DFT results

- rutile WO2 in P42/mnm: LDA near-Fermi-level density of states (DOS, window half-width ≈ 0.2 eV) 0.247 states/eV per atom